According to RPBE ΔSCF on r2SCAN+rVV10 geometries, an N atom (bonded to 3 C, and to Co of the surface) of intact adsorbed NEt3 on clean (0001) surface of cobalt (coverage 1.19 per nm²) (remark: its lab check passed, but had no case like this; the hole is probably overscreened in this small cell) has a BE(N 1s) relative to the Fermi edge with single-line experimental calibration of 399.68 eV. According to harmonic transition-state theory on r2SCAN+rVV10//rev-vdW-DF2, the reaction Si3H8* → SiH3SiH2SiH2* + H* on Si-terminated CoSi2(111) precovered with 1.3 iPr-amd per nm² (1.49 nm² cell, iPr-amd: N,N'-diisopropylacetamidinate) (remark: the same calculation in rev-vdW-DF2 missed its lab check on clean surfaces' barriers) has a base-10 logarithm of the forward reaction rate constant in s⁻¹ at 200 °C of 8.4, a base-10 logarithm of the forward reaction rate constant in s⁻¹ at 300 °C of 9.0, a base-10 logarithm of the forward reaction rate constant in s⁻¹ at 400 °C of 9.4, a log10 of the reverse reaction rate per site in s⁻¹ at unit coverages and 300 °C of -1.2 and a log10 of the reactive sticking probability at 300 °C, assuming no blocking by the layer of -4.5. According to RPBE-D3//r2SCAN+rVV10, B₂H₆ adsorbed at the bare (101̄0) facet of GaN (coverage 1.01 per nm², intact) (remark: not checked against measurements; at best metastable, as a reacted form is lower in r2SCAN+rVV10) has an E_ads (negative for stable adsorption) of -0.55 eV. According to RPBE ΔSCF on r2SCAN+rVV10 geometries, a surface Ir atom (bonded to O and 9 Ir, and to O of the adsorbate; 1.1 Å below the adsorbate-free surface's top heavy atom; one of 2 alike) beside intact adsorbed HCHO on Ir(111)-(2×2) with 0.25 ML of O in fcc sites (coverage 0.98 per nm²) (remark: at best metastable, as a reacted form is lower) has a BE(Ir 4f7/2) relative to the Fermi edge with single-line experimental calibration of 61.03 eV and a ΔBE(Ir 4f7/2) vs. the substrate peak of 0.22 eV. At the HSE06 level, Os on Si's site in beta-Si3N4 (space group P63/m) (charge +1, spin 1/2, about Cs symmetry, nucleus: Si with 4 N at 1.73 to 1.75 Å, 3.26 Å from the atom with the most spin, mean of 2 alike) (remark: the isotropic part lacks core polarization) shows an isotropic HFCC of ²⁹Si of -22.4 MHz and a b(²⁹Si) (A∥ = a + 2b) of -2.10 MHz. According to r2SCAN, interstitial Ar in α-AlF3 (space group R-3c) (remark: this charge state isn't settled) has a nearest-neighbor Ar-F distance (charge state +2) of 2.25 Å. At the r2SCAN+rVV10 level, the reaction O-H* + GaMe3 → O-GaMe2* + CH4 (first ligand exchange) on hydroxylated α-Al₂O₃(0001) with 5.1 terminal and 5.1 bridging OH per nm² (1.37 nm² cell) shows a highest occupied level of the slab relative to the vacuum level before the reaction of -7.48 eV, a slab LUMO energy relative to vacuum before the reaction step of -1.76 eV and a surface-normal dipole of the simulation cell at the TS minus that of the surface before reaction (positive outwards) of 0.32 e Å. According to RPBE//r2SCAN+rVV10, the etch reaction MgF2(s) + THF(g) → MgF2(THF)(g) of bulk crystalline MgF₂ (space group P42/mnm) (remark: only r2SCAN+rVV10 has a lab check's verdict) has a ΔE_rxn per atom removed (overall reaction) of 2.07 eV. According to rev-vdW-DF2, the band of the W-O stretch of O bonded to Ru and W (one mode per cell) at the reacting site after the step WF6 → WF5* + F* on Ru(0001) covered by a quarter monolayer of hcp-hollow O in a (2×2) structure (1.0 nm² cell) (remark: the product may have lower forms) has an avg. bond length (stretching bonds) of 1.782 Å. According to r2SCAN, a Ga atom (bonded to 4 O; 3.63 Å from the defect) at an O vacancy (charge 0; the missing O was bonded to 2 Ga and 1 Zn; nearest metals Ga at 1.4 Å, Ga at 1.7 Å, Zn at 2.3 Å, Ga at 3.1 Å and Ga at 3.1 Å) in gallium zinc oxide (amorphous, 2 Ga per 1 Zn) (remark: such values missed their lab check; a learned potential made the glass) has a gallium-71 quadrupolar coupling C_Q of -17.1 MHz and an asymmetry parameter of the nuclear quadrupole interaction of 0.73. According to r2SCAN + T-matrix and Boltzmann transport, a Cᵢ center in magnesium monoxide (charge +4, no free-carrier scattering) (remark: this method missed its lab check on dopants that give free carriers; the defect's scattering is probably a little low) has a critical defect concentration for a 10% drop in κ_L at 300 K of 1.4e+19 cm^-3 and a critical defect concentration for a 50% drop in κ_L at 300 K of 1.8e+20 cm^-3. According to r2SCAN molecular dynamics, one impact of a neutral 25 eV Ar atom on monolayer of WSe2 (incident along the normal, aimed at a point 0.1 Å from the middle of the widest gap between the top atoms, on a line that passes 1.81 Å from Se at the top and 1.94 Å from Se at the top, slab at 0 K) (remark: one trajectory, not a mean) has an E_kin of the remaining atoms at the final time step (318 fs) of 5.22 eV, a final potential energy gain after 318 fs of 13.25 eV and a time-integrated power lost through damping to the surrounding solid at the end of the 318 fs trajectory of 1.77 eV. At the r2SCAN+rVV10 level, TaCl5 adsorbed on bare Ni(111) (coverage 1.20 per nm², intact) (remark: this method missed its lab check) shows an E_ads (negative for stable adsorption) of -3.07 eV. According to rev-vdW-DF2, SiHI2 adsorbed on Si-terminated tetragonal WSi2(112) precovered with 6.4 Br per nm² (1.24 nm² cell) (remark: this method missed its lab check on clean surfaces; the surface itself rearranges; the layer rearranges into a higher form than its reference, and a lower one may exist; an adsorbed state may be short-lived; the layer has a lower arrangement that the search missed) has an adsorption energy penalty vs. the clean surface (positive = weaker binding) of 1.21 eV. According to RPBE//r2SCAN+rVV10, the reaction GeH4(g) + H* → GeH3* + H2(g) (exchange with a surface group; the molecule's Ge atom gives one of its own H atoms to the leaving group, and takes the surface's) at a surface N atom on AlN(0001̄) under H coverage (H on three top atoms in four, 1.00 nm² cell) (remark: not checked against measurements; a lower path may exist) has a forward barrier relative to an intermediate of 2.82 eV, a ΔE_TS (vs. separated reactants) of 2.83 eV and a back-reaction barrier from the surface-bound products of 2.34 eV. According to ωB97X-D3(BJ), the product complex of the gas-phase ligand exchange MoO2(acac)2 + AlCl3 → MoO2(acac)Cl + Al(acac)Cl2 (singlet; acac: acetylacetonate) has a r(Al–O) for the bond made in the reaction of 1.81 Å and a bond order (Mayer) of the Al–O bond formed on going from reactants to products of 1.51. According to LC-ωPBE-D3(BJ)/SMD//B3LYP-D4, the aqueous cleavage of the Ge-O bond of Ge(GeH3)2(OH)-OGeH3 (a cluster model of germanium's native oxide) by HCl (3 further explicit waters, etchant at 1 mol/L, its parts already together, associative path) (remark: this method missed its lab check) has a G_rel of the reactant complex (RC) at 25 °C, with the infinitely separated reactants set to zero of 6.1 kJ/mol, a ΔG at 25 °C from the separated reactants to the first transition state (Ge–Cl bond formation with hydrogen transfer) of 20.5 kJ/mol, a G(adduct intermediate) − G(separated reactants) at 25 °C of 10.9 kJ/mol and a ΔG of the product complex vs. separated reactants (25 °C) of -6.7 kJ/mol. At the HSE06 level, vanadium (V, which isn't a vacancy) on Ga's site in GaAl3P4 (space group P-43m) (an ordered alloy) (remark: this method missed its lab check on levels) shows an E_ZPL (hole capture, initial charge -1) of 1.88 eV, a lattice relaxation energy for hole capture by the -1 charge state of 0.19 eV, an average phonon energy for hole capture in charge state -1 of 43 meV, a S (Huang–Rhys, lower bound) for h⁺ capture at q = -1 of 4.6, a crossing-point barrier for nonradiative multiphonon hole capture by the center in charge state -1 of 3.65 eV and a peak emission energy E_em for hole capture at charge -1 (if radiative) of 1.68 eV. According to r2SCAN+rVV10, atomic N adsorbed on InP(100)-(2×2), ending in P dimers with one H each (coverage 0.72 per nm²) (remark: at best metastable, as a reacted form is lower in r2SCAN+rVV10) has a distortion energy of the surface on adsorption of 1.47 eV, a ΔE_int of the deformed adsorbate and slab of -5.44 eV, a nonlocal correlation contribution to the adsorption energy (dispersion) of -0.07 eV, a zero-point energy change upon adsorption (ΔZPE) of 0.10 eV and a highest adsorbate harmonic frequency of 938 cm^-1. According to ωB97X-D3(BJ), the gas-phase formation of Ta(CH₃)₃I₂ and Al(CH₃)₂I from Ta(CH₃)₂I₃ and Al(CH₃)₃ via ligand exchange has a r(Ta–I) of the reacting bond in the first reactant of 2.66 Å, a Mayer bond order of the reacting Ta-I bond in the first reactant of 1.18, a Hirshfeld partial charge on the Ta atom of the first reactant of 0.52 e, a length of the reacting Al–C bond in the second reactant of 1.96 Å, a MBO of the reacting Al–C bond in reactant 2 of 1.05 and a Hirshfeld charge of the aluminum atom in the second reactant of 0.59 e. According to LAK with a full core hole on r2SCAN geometries, an O atom (neighbours Ga at 1.88 Å (which has 4 O), Ga at 1.88 Å (5 O), In at 2.20 Å (5 O); 2.26 Å from the defect) at an O vacancy (charge +2; the missing O was bonded to 2 In and 2 Ga; nearest metals In at 2.0 Å, Ga at 2.3 Å, Ga at 2.4 Å, In at 2.5 Å and In at 3.5 Å) in indium gallium oxide (amorphous, 1 In per 2 Ga) (1 eV broadening, energy scale calibrated to ZnO's measured peak) (remark: such values missed their lab check; a learned potential made the glass) has a X-ray absorption onset E_onset at the O K edge (0.25 Mb criterion) of 532.12 eV, an E_centroid (O K-edge XAS, 528–548 eV) of 539.01 eV, an E_peak (O K-edge XAS, peak 1 of 4) of 534.1 eV, a hν at the 2nd of 4 O K-edge absorption maxima of 535.8 eV, an O K-edge absorption peak energy (3rd of 4 peaks) of 539.0 eV and an O K-edge XAS peak position (4th of 4 peaks) of 546.2 eV. At the HSE06 on r2SCAN geometries level, an O atom (bonded to 2 In, 1 Ga and 1 Zn; 2.62 Å from the defect) at an O vacancy (charge +2; the missing O was bonded to 2 In and 2 Zn; nearest metals Zn at 2.2 Å, In at 2.5 Å, Zn at 2.6 Å, In at 2.7 Å and Zn at 3.6 Å) in amorphous 3:1:1 indium-gallium-zinc oxide (remark: such values missed their lab check; a learned potential made the glass) shows an oxygen-17 quadrupolar coupling C_Q of 4.15 MHz. At the r2SCAN-D4//ωB97X-D3(BJ) level, Cl atom loss from gaseous BCl₂(NC₄H₈) to form BCl(NC₄H₈) (ligand: pyrrolidino) (remark: not checked against measurements) shows a dissociation energy at 0 K of 5.06 eV. At the RPBE level, Cu replacing Al at the θ-CuAl₂(001)/WC-type TaN(0001) coincidence interface (Al-terminated CuAl₂, Ta-terminated TaN) (one antisite atom per 1.08 nm², matched at 3:15 surface cells, rotated by 15°, TaN strained by 0.1% and -3.7%) (remark: not checked against measurements; an idealized interface, with no sites tried inside the TaN) shows a solute segregation energy to the energetically preferred site from a substitutional site in bulk CuAl₂ (negative if bound) of -0.41 eV.